DFT results

Crystal  Theory  Remark  log₁₀ of the upper limit on doping in cm⁻³
GaSb (dopant: Be, doping density: 10^20.68/cm³, growth: 700 °C at anion share 0.92)  VASP (PBEsol)  in holes, at the solubility limit  20.53
SnSe (dopant: Tl, doping density: 10^20.2/cm³, growth: 500 °C at anion share 1)  VASP (PBEsol with hybrid band edges)  in holes, at the solubility limit  20.43
BP (dopant: Be, doping density: 10^18.5/cm³, growth: 1100 °C at anion share 0.3)  VASP (PBEsol)  in holes, at the solubility limit  19.78
SnSe doped with sodium (10^18.5 cm⁻³) and yttrium (10^17 cm⁻³) and annealed at 250 °C following growth at 300 °C in 10^−2 bar of hydrogen with anion share 1  VASP (PBEsol with hybrid band edges)  in holes, at the solubility limit  18.02
InP (dopant: Be, doping density: 10^16.5/cm³, growth: 1000 °C at anion share 0.7)  Ours   (r²SCAN)  in holes, at the solubility limit  18.54
WS2 (dopant: Ta, doping density: 10^18.5/cm³, growth: 800 °C at anion share 1)  VASP (PBEsol with hybrid band edges)  in holes, at the solubility limit  19.09
MgTe with 45% ZnTe, doped with 10^15.4 cm⁻³ Li, grown at 600 °C with anion share 1  HSE (33% exact exchange) defect energies in mass action  in holes, at the solubility limit  16.07
GaSe (dopant: Be, doping density: 10^17.55/cm³, growth: 800 °C at anion share 1)  VASP (PBEsol)  in holes, at the solubility limit  17.55
SnS, doped with 10^18.75 cm⁻³ Tl, grown at 300 °C with anion share 1  VASP (PBEsol)  in holes, at the solubility limit  20.30
GaP–GaAs alloy (28% GaAs) doped with Be to 10^17.18 cm⁻³ and grown at 900 °C at anion share 0  Ours   (r²SCAN)  in holes, at the solubility limit  19.55
Si, doped with 10^19.5 cm⁻³ In and 10^20 cm⁻³ Sn, grown at 550 °C with 10^0 bar of hydrogen  VASP (PBEsol with hybrid band edges)  in holes, at the solubility limit  13.38
silicon grown at 1200 °C under a hydrogen partial pressure of 10^−6 bar with boron and tin concentrations of 10^19.92 and 10^20 cm⁻³ respectively  VASP (PBEsol)  in holes, at the solubility limit  20.24
InP (dopant: Zn, doping density: 10^17/cm³, growth: 900 °C at anion share 0)  VASP (PBEsol with hybrid band edges)  in holes, at the solubility limit  18.29
CdTe with 50% ZnTe, doped with 10^17.25 cm⁻³ P, grown at 1000 °C with anion share 0 and 10^0 bar of hydrogen, annealed at 400 °C  VASP (PBEsol with hybrid band edges)  in holes, at the solubility limit  18.94
CdTe (dopant: As, doping density: 10^17.6/cm³, growth: 500 °C at anion share 0.1)  VASP (PBEsol with hybrid band edges)  in holes, at the solubility limit  16.68
GaSb–GaAs alloy (45% GaAs) doped with Zn to 10^17.8 cm⁻³, grown at 700 °C, anion share 0.5 and a hydrogen partial pressure of 10^−1 bar, with a post-growth anneal at 450 °C  Ours   (r²SCAN)  in holes, at the solubility limit  20.66
carbon-doped GaAs grown at 550 °C and anion share 0.8 with a dopant concentration of 10^15.5 cm⁻³  VASP (PBEsol)  in holes, at the solubility limit  16.40
GaSb (dopant: Zn, doping density: 10^18.5/cm³, growth: 700 °C at anion share 1)  VASP (PBEsol)  in holes, at the solubility limit  20.81
gallium-doped Si–25% Ge alloy grown at 900 °C with a dopant concentration of 10^20.44 cm⁻³  Ours   (r²SCAN)  in holes, at the solubility limit  20.44
10^19.8 cm⁻³ Ga-doped germanium grown at a temperature of 600 °C  VASP (PBEsol with hybrid band edges)  in holes, at the solubility limit  20.39
GaSe–InSe alloy (50% InSe) doped with P to 10^17.55 cm⁻³ and grown at 650 °C at anion share 1  Ours   (r²SCAN)  in holes, at the solubility limit  16.74
SnS, doped with 10^18.32 cm⁻³ Li, grown at 350 °C with anion share 1 and 10^−2 bar of hydrogen, annealed at 250 °C  Ours   (r²SCAN)  hydrogen from H2 or its compound with the anion, whichever gives it the lower chemical potential; in holes, at the solubility limit  20.27
GaAs (dopant: Be, doping density: 10^19.7/cm³, growth: 800 °C at anion share 0.5)  VASP (PBEsol with hybrid band edges)  in holes, at the solubility limit  19.95
GaAs (dopant: Mg, doping density: 10^15.5/cm³, growth: 550 °C at anion share 0.42)  VASP (PBEsol)  in holes, at the solubility limit  18.80